DFT results

At the HISS level, Ca4In2O in #141 shows a calculated energy band gap of 0.0 eV.
According to DFT-HSE06, a (001) film of Cr2ZrS4 (about 11 Å thick (on the ordered crystal's own axes), with Se for the outermost S) has a calculated energy band gap of 0.0 eV.
According to DFT-HSE06, the (11-20) Ir2Co3Ag surface in #156 (4.0 Å film) has a calculated energy band gap of 0.0 eV.
According to DFT-HSE06, the (110) RhPtNiGa surface in #216 (4.2 Å film) has a calculated energy band gap of 0.0 eV.